Simulation summary

Q: What does transition-state theory on ωB97M-V//r²SCAN+rVV10 give for MoOCl4 adsorbed on amorphous SiO2 with a methylated surface, used as a model of SiOCH, having 2.8 Si-CH3 and 1.4 OH per square nanometer (A = 1.45 nm² per cell) (remark: not checked against measurements; one patch of a glass that a learned potential made; the slab may have a lower form)?
A: The Arrhenius activation energy of molecular desorption (250 °C) is 0.74 eV, the log10 of the rate constant of molecular desorption in s⁻¹ (150 °C) is 8.6, the log10 of the rate constant of molecular desorption in s⁻¹ (250 °C) is 10.3, the log10 of the rate constant of molecular desorption in s⁻¹ (350 °C) is 11.4 and the log10 of the rate constant of molecular desorption in s⁻¹ (450 °C) is 12.2.